First-principles data

We ran MEAM (force field) on MoPd4 [R-3m] (+0.75% biaxial strain in the (0001) plane) and found that its V/N is 15.0 Å^3/atom.